| Crystal | Symmetry | Theory | Resistivity times mean free path along worst axis [×10⁻¹⁶ Ω m²] | Spin polarisation of current [%] |
|---|---|---|---|---|
| calcium niobium oxide Ca3NbO6 | P21/c, No. 14 | DFT-r2SCAN | 188 | -100 |